We ran r²SCAN on K₃BN₂ (space group P2₁/c, monoclinic) (without spin polarization) and found that its density is 2.23 g/cm³ and its cohesive energy is 3.62 eV/atom. When MnInO₃ (space group Cc, monoclinic) is calculated with r²SCAN, the density is 6.41 g/cm³, the cohesive energy is 4.74 eV/atom and the states at Fermi level is 0.049 per eV per atom. We ran r²SCAN on MoFe₃Al₆Si₂ (space group C222, orthorhombic) (without spin polarization) and found that its density is 5.22 g/cm³ and its cohesive energy is 4.44 eV/atom. When Mn₃PtB (space group Pm3̄m, cubic) is calculated with r²SCAN, the density is 9.33 g/cm³, the energy above competing phases is 336 meV/atom, the cohesive energy is 4.51 eV/atom and the states at Fermi level is 0.51 per eV per atom. We ran r²SCAN on HfZr4C4 (space group P63/mmc) and found that its density is 7.53 g/cm³, its energy above competing phases is 130 meV/atom, its cohesive energy is 7.46 eV/atom and its states at Fermi level is 0.27 per eV per atom. We ran r²SCAN on HfTa₂W₄ (space group R3, rhombohedral) and found that its density is 16.96 g/cm³, its energy above competing phases is 64 meV/atom, its cohesive energy is 7.80 eV/atom and its states at Fermi level is 0.42 per eV per atom. When Cu₃PSe₂S₂ (space group Pmn2₁, orthorhombic) is calculated with r2SCAN+rVV10, the density is 4.99 g/cm³, the energy above competing phases is 19 meV/atom and the cohesive energy is 3.71 eV/atom. When YTi₄N₅ (space group P6₃/mmc, hexagonal) is calculated with r²SCAN, the density is 5.64 g/cm³, the energy above competing phases is 145 meV/atom, the cohesive energy is 6.48 eV/atom and the states at Fermi level is 0.11 per eV per atom. When Mg₂Pd₂InSb₃ (space group P6₃mc, hexagonal) is calculated with r2SCAN+rVV10, the density is 6.79 g/cm³, the cohesive energy is 3.45 eV/atom and the states at Fermi level is 0.401 per eV per atom. When Co₁₄Ni (space group P4₂/mnm, tetragonal) is calculated with r²SCAN, the density is 9.00 g/cm³, the energy above competing phases is 61 meV/atom, the cohesive energy is 4.67 eV/atom and the states at Fermi level is 1.05 per eV per atom. We ran r²SCAN on TmMnB₄ (space group Pbam, orthorhombic) and found that its density is 7.88 g/cm³, its energy above competing phases is -82 meV/atom and its states at Fermi level is 0.28 per eV per atom. When Bi₂PN (space group P1, triclinic) is calculated with r2SCAN+rVV10, the density is 7.86 g/cm³, the energy above competing phases is 78 meV/atom, the cohesive energy is 3.47 eV/atom and the states at Fermi level is 0.05 per eV per atom. We ran r²SCAN on Cu3GaSe3 (space group Cm) and found that its density is 5.93 g/cm³, its energy above competing phases is 69 meV/atom and its cohesive energy is 3.49 eV/atom. When ScNiAg₃Bi₃ (space group Pmm2, orthorhombic) is calculated with r2SCAN+rVV10, the density is 9.73 g/cm³, the energy above competing phases is 43 meV/atom, the cohesive energy is 3.51 eV/atom and the states at Fermi level is 0.20 per eV per atom. When ScSn2Bi3 (space group P3m1) is calculated with r2SCAN+rVV10, the density is 7.79 g/cm³, the energy above competing phases is 42 meV/atom, the cohesive energy is 3.38 eV/atom and the states at Fermi level is 0.13 per eV per atom. When BiRuO₄ (space group C2, monoclinic) is calculated with r2SCAN+rVV10, the density is 7.88 g/cm³, the energy above competing phases is 51 meV/atom and the cohesive energy is 4.64 eV/atom. We ran r²SCAN on SrRu₂O₆ (space group P3̄1m, trigonal) and found that its density is 5.18 g/cm³ and its cohesive energy is 5.16 eV/atom. We ran r²SCAN on Ga₂O (space group P4/nmm, tetragonal) and found that its density is 5.20 g/cm³, its energy above competing phases is 160 meV/atom, its cohesive energy is 3.86 eV/atom and its states at Fermi level is 0.22 per eV per atom. Experiment gives Ga2O (phase not stated) a density of 4.77 g/cm³. When NaLiCuOF₂ (space group P1, triclinic) is calculated with r²SCAN, the density is 3.99 g/cm³, the energy above competing phases is 60 meV/atom and the cohesive energy is 4.10 eV/atom. When ScHf₂N (space group C2/m, monoclinic) is calculated with r²SCAN, the density is 10.17 g/cm³, the energy above competing phases is 12 meV/atom, the cohesive energy is 6.47 eV/atom and the states at Fermi level is 0.38 per eV per atom. We ran r2SCAN+rVV10 on Mo₂S₅ (space group Cmcm, orthorhombic) and found that its density is 4.01 g/cm³, its energy above competing phases is 158 meV/atom, its cohesive energy is 4.60 eV/atom and its states at Fermi level is 0.16 per eV per atom. When SrMnGe₂O₆ (space group C2/c, monoclinic) is calculated with r2SCAN+U, the density is 4.87 g/cm³ and the energy above competing phases is -19 meV/atom. We ran r2SCAN+rVV10 on NiScAlS₄ (space group P2₁/m, monoclinic) and found that its density is 3.01 g/cm³, its energy above competing phases is 63 meV/atom and its cohesive energy is 4.92 eV/atom. We ran r²SCAN on LiMnTe2 (space group P3m1) and found that its density is 4.32 g/cm³, its energy above competing phases is 175 meV/atom, its cohesive energy is 2.91 eV/atom and its states at Fermi level is 0.46 per eV per atom. We ran r²SCAN on Hf₃O₄H₄ (space group Pmmn, orthorhombic) and found that its density is 10.17 g/cm³, its energy above competing phases is 82 meV/atom and its cohesive energy is 5.78 eV/atom. We ran r2SCAN+rVV10 on W₂S₅ (space group P3m1, trigonal) and found that its density is 6.71 g/cm³, its energy above competing phases is 24 meV/atom, its cohesive energy is 5.36 eV/atom and its states at Fermi level is 0.05 per eV per atom. We ran r2SCAN+rVV10 on Ge₂S₄F (space group Cmcm, orthorhombic) and found that its density is 3.62 g/cm³, its energy above competing phases is 171 meV/atom, its cohesive energy is 3.63 eV/atom and its states at Fermi level is 0.19 per eV per atom. We ran r2SCAN+rVV10 on BaLuAgTe₃ (space group P2₁/m, monoclinic) and found that its density is 6.88 g/cm³ and its cohesive energy is 4.34 eV/atom. We ran r2SCAN+U on MnTi₂GeO₆ (space group P1, triclinic) and found that its density is 4.35 g/cm³ and its energy above competing phases is 92 meV/atom. When AgZn₃ScSe₅ (space group P3m1, trigonal) is calculated with r2SCAN+rVV10, the density is 5.56 g/cm³, the energy above competing phases is 28 meV/atom and the cohesive energy is 3.58 eV/atom. We ran r²SCAN on La₃Th₃PaO₁₃ (space group R3̄, rhombohedral) and found that its density is 8.21 g/cm³, its energy above competing phases is 13 meV/atom and its cohesive energy is 7.64 eV/atom. When Tl2HgGeTe4 (space group I-42m) is calculated with r2SCAN+rVV10, the density is 7.84 g/cm³, the energy above competing phases is -15 meV/atom and the cohesive energy is 2.68 eV/atom.